{"formula": "ErZr3Hg4", "sg": "Im-3m", "xc": "DFT (r2SCAN)", "bulk modulus [GPa]": 103}
{"formula": "rhombohedral ordered Na4.5Li1.5Fe3P4O16", "sg": "R3", "xc": "r²SCAN+U", "bulk modulus [GPa]": 34}
{"formula": "orthorhombic Ga2SrSi4", "sg": "Cmc21", "xc": "DFT (r2SCAN)", "bulk modulus [GPa]": 75}
{"formula": "rhombohedral Fe2Mn5H12", "sg": "R3", "xc": "DFT (r2SCAN)", "bulk modulus [GPa]": 61}
{"formula": "tetragonal ordered Hg0.5Zn0.5Se", "sg": "I-42d", "xc": "DFT (r2SCAN)", "bulk modulus [GPa]": 57}
{"formula": "cubic W3NbC3", "sg": "Pm-3m", "xc": "DFT-PBEsol", "bulk modulus [GPa]": 356}
{"formula": "trigonal Mg9Sr8Na7", "sg": "P-3m1", "xc": "DFT (r2SCAN)", "bulk modulus [GPa]": 15}
{"formula": "trigonal Be5Ni4Si2", "sg": "P-3m1", "xc": "DFT-PBEsol", "bulk modulus [GPa]": 178}
{"formula": "cubic CsAu (cesium auride)", "sg": "Fm-3m", "xc": "DFT (r2SCAN)", "bulk modulus [GPa]": 10}
{"formula": "triclinic Fe3Mg2Si3N8", "sg": "P1", "xc": "DFT (r2SCAN)", "bulk modulus [GPa]": 186}
{"formula": "tetragonal BeZrP2", "sg": "I-42d", "xc": "DFT (r2SCAN)", "bulk modulus [GPa]": 75}
{"formula": "monoclinic Sn3TeSe2", "sg": "P21/c", "xc": "r²SCAN+rVV10", "bulk modulus [GPa]": 28}
{"formula": "MnRuAl3", "sg": "P4mm", "xc": "DFT (r2SCAN)", "bulk modulus [GPa]": 144}
{"formula": "hexagonal GaZnNi3Ge", "sg": "P-6m2", "xc": "DFT (r2SCAN)", "bulk modulus [GPa]": 147}
{"formula": "cubic In4Ir3Ru", "sg": "Im-3m", "xc": "r²SCAN+rVV10", "bulk modulus [GPa]": 205}
{"formula": "monoclinic Hf2Sc4Si6O19N2", "sg": "C2/m", "xc": "DFT (r2SCAN)", "bulk modulus [GPa]": 180}